Calculated properties

chalcopyrite lithium gallium ditelluride, on the r2SCAN+rVV10 structure by G0W0 from HSE06 → calculated E_g^dir 3.18 eV [measured: band gap 2.31 eV (chalcopyrite)]